We ran rev-vdW-DF2 on the band of the bend of CH bonded to two C and Ru (mixed with the C-C stretch of CH bonded to two C and Ru; the 3rd highest in wavenumber of 4 such; 3 modes per cell) at the reacting site after the step N-H* + Ru(EtCp)(dmpd) → N-Ru(EtCp)* + Hdmpd (dmpd = 2,4-dimethylpentadienyl) on β-Si3N4(0001) with 6.0 NH2 and 6.0 NH per nm² (1.5 nm² cell) (remark: such values missed their lab check in r2SCAN+rVV10; the product may have lower forms) and found that its intensity-weighted mean harmonic frequency is 998 cm-1.